DFT results

Q: What does r2SCAN with HSE06 band edges give for interstitial H in RhF3 (R-3c) (in the growth that favours it most)?
A: The formation energy with Fermi level at valence band top (charge -1) is 4.43 eV.

Task: estimate the r2SCAN result for a-Co58Ti19P23 (at.%) (remark: a learned potential made the glass; the density missed its lab check).
Answer: mean coordination by solid-angle shells 11.910 and mean bond length by solid-angle shells 2.542 Å